Simulation summary

formula & symmetry & system & functional & result \\
\hline
Ba3SrTa2O9 & P-3m1 & - & HSE06 & calculated smallest direct gap 5.125 eV \\
Al4Se3S3 & Cm, No. 8 & +1% uniaxial strain along [001], other dimensions held & HSE06+D3(BJ) & calculated smallest direct gap 2.388 eV; energy relative to the unstrained cell 0.874 meV/atom; uniaxial stress, positive in tension 1.354 GPa \\